Calculated properties

When Na on Sn's site next to Y on Sn's site in alpha-SnO (P4/nmm) (charge 0) is calculated with DFT (r2SCAN) (remark: such values missed their lab check, which had only other elements), the average initial-state Sn 3d core-level shift (CLS, binding-energy scale) from pristine bulk for 2 atoms in the shell 3.2 Å from the defect center, lower in value of the shell's 2 environments is -0.24 eV, the mean Sn 3d BE shift vs. defect-free bulk in the initial-state approximation (2 atoms 3.2 Å from the defect centre, higher-valued of 2 groups at this distance) is -0.17 eV, the Sn 3d initial-state CLS (binding-energy scale, perfect-crystal reference) of one atom at a distance of 4.1 Å from the defect centre is -0.23 eV, the Sn 3d initial-state CLS (binding-energy scale, perfect-crystal reference) of one atom at a distance of 4.2 Å from the defect centre is -0.08 eV, the Sn 3d initial-state CLS (binding-energy scale, perfect-crystal reference) of one atom at a distance of 4.8 Å from the defect centre is 0.19 eV and the Sn 3d initial-state CLS (binding-energy scale, perfect-crystal reference) of one atom at a distance of 5.0 Å from the defect centre is -0.22 eV.